Within PBE, trigonal NbMoCr2Al2C2 in P3m1 (superlattice period 2 + 2) (remark: doubtful: differences from other cells or methods may come from unequal k-meshes, smearings or other settings) is found to have a D(E) averaged from about 0.4 eV below to about 0.4 eV above E_F of 0.668 states/eV per atom.
A sheet of CdCl2 (parallel bilayer, Cl-on-Cd stacking) was studied in PBEsol+D3, where its electron affinity χ equals 4.39 eV.
Within LDA (VWN), a sheet of Cd2AsI is found to have a computed E_g (direct) of 0.183 eV.
A sheet of WSeTe (parallel bilayer, Te-on-Se stacking) was studied in vdW-DF (remark: doubtful), where its ionisation energy equals 5.59 eV.
InGaAl2As3Sb in P1 (1 + 1 superlattice) was studied in GW (G0W0 from PBE), where its computed E_g equals 1.23 eV.
Within revPBE, tetragonal SrFeO2 in P4/mmm (remark: doubtful: it includes the strain energy of another functional's geometry) is found to have a ΔH_f of -1.73 eV atom⁻¹.
Within SevenNet-l3i5 (machine-learned potential), orthorhombic In3PAs2 in Imm2 is found to have a Hill shear modulus of 24.77 GPa, a modulus of elasticity (Hill average) of 63.86 GPa, a maximum zone-centre vibrational frequency of the computational cell of 306.6 cm-1, a ν_VRH of 0.289, a Vickers hardness (empirical model) of 3.740 GPa and a longitudinal sound velocity v_l (polycrystalline) of 4.052 km/s.
Within PBEsol, AlN in F-43m is found to have an effective mass of electrons of 0.37 mₑ.
Within PET-OMat-S (machine-learned potential), FeRuCo3Ni3 in P-4m2 (1 + 1 superlattice) is found to have an elastic stiffness coefficient c44 of 129.8 GPa and a maximum zone-centre vibrational frequency of the computational cell of 260.1 cm-1.
Within PBE, VS2 in I-42d is found to have a ΔH_f of -0.62 eV atom⁻¹.
NiPdGe2 in Pmn21 (2 + 2 superlattice) was studied in PBE, where its ΔH_f equals -0.37 eV atom⁻¹.
ZrTaMo in Cmmm (1 + 1 superlattice) was studied in SevenNet-0 (machine-learned potential), where its mean atomic volume equals 18.7 Å^3/atom.
Mg3Zn3SSe5 in Cm (1 + 1 superlattice) was studied in PET-MAD-S 1.6 (machine-learned potential), where its Hill shear modulus equals 22.18 GPa, its modulus of elasticity (Hill average) equals 58.55 GPa, its maximum zone-centre vibrational frequency of the computational cell equals 333.4 cm-1, its ν_VRH equals 0.320, its longitudinal sound velocity v_l (polycrystalline) equals 4.563 km/s and its isotropic aggregate V_S equals 2.348 km/s.
Within PBEsol, hexagonal WSeS in P-6m2 (superlattice period 2 + 2) (remark: doubtful) is found to have an effective mass of electrons of 0.43 mₑ.
Within MS2, orthorhombic PdGe (remark: doubtful: it includes the strain energy of another functional's geometry) is found to have a ΔH_f of -0.50 eV atom⁻¹.
orthorhombic Zn2SeS in Pmn2_1 was studied in PBEsol, where its hole conductivity effective mass (directional harmonic mean) equals 0.325 mₑ.